Calculated properties

cyclo[CH(O)CHCH2CHCHCH]* + O* → cyclo[CCH(O)CHCH2CHCH]* + OH* on Ir(211) by harmonic transition-state theory on optB88-vdW//rev-vdW-DF2 (remark: the same calculation in rev-vdW-DF2 missed its lab check on barriers) => 200 °C forward rate constant per site at unit coverages, log10(k/s⁻¹) -2.7, 300 °C forward rate constant per site at unit coverages, log10(k/s⁻¹) 0.1, 400 °C forward rate constant per site at unit coverages, log10(k/s⁻¹) 2.0, common logarithm of the rate constant of the back reaction in s⁻¹ per site, at 300 °C and unit coverages 4.2